DFT results

6H-A phase of NiBa3Sb2O9, (0001) surface, terminated by half a plane of Ni over BaO3, from the bulk band edges by r2SCAN+U => electron affinity 2.0 eV
SbAs3Se6 (space group P2_1/m), (1 0 -1) surface, terminated by Se over As, Se and As, from the bulk band edges by r2SCAN+rVV10 => electron affinity 4.5 eV
BeCdS2 (space group Pmc2_1), (1 0 0) surface, terminated by BeS over CdS, from the bulk band edges by hybrid DFT (HSE06) => electron affinity 3.5 eV
LuNaP2S6 (space group P-1), (-1 1 2) surface, terminated by S (out of 3 S) over S, 2 S (out of 3 S) and S, from the bulk band edges by hybrid DFT (HSE06) => electron affinity 3.2 eV
Sn3Ag2Se4 (space group C2/m), (1 1 0) surface, terminated by half a plane of Sn over Se, from the bulk band edges by r2SCAN+rVV10 => electron affinity 4.6 eV
Pb2Se5 (space group P1), (100) surface, ending in Se over Pb, from the bulk band edges by r2SCAN+rVV10 => electron affinity 4.2 eV
Co2(TeO3)F2 (space group Pnma), (010) surface, ending in F over Co, from the bulk band edges by r2SCAN+U => electron affinity 3.1 eV
AsPO5 (space group P2_12_12_1), (0 1 1) surface, terminated by O over O, P and 2 O, from the bulk band edges by DFT (r2SCAN) => electron affinity 5.7 eV
ZnAg2GeTe4 (space group I-4), (1 1 0) surface, terminated by AgGeTe2 over Te, from the bulk band edges by r2SCAN+rVV10 => electron affinity 4.5 eV
Tb2Ba3O5Cl2 (space group I4/mmm), (0 0 1) surface, terminated by Cl over Ba, from the bulk band edges by hybrid DFT (HSE06) (remark: 4f levels left out) => electron affinity 1.5 eV
C14H16Ag2F6N6O8S2 (space group C2/m), (1 0 0) surface, terminated by 2 H over 2 C and ON2, from the bulk band edges by r2SCAN+rVV10 => electron affinity 2.6 eV
NaPTeO5 (space group P-1), (1 0 -1) surface, terminated by Na over O, from the bulk band edges by hybrid DFT (HSE06) => electron affinity 1.3 eV